DFT results

[B3LYP-D4/C-PCM with no outer waters] [WO3(O2)]2- (solvent: water), roughly trigonal bipyramidal, singlet, ligand bound by 2 O; ligand, in any protonation state: peroxide: shortest tungsten–ligand oxygen bond distance = 1.991 Å, longest bond length from W to the ligand's O = 2.038 Å, shortest bond length from W to oxo = 1.777 Å, longest bond length from W to oxo = 1.794 Å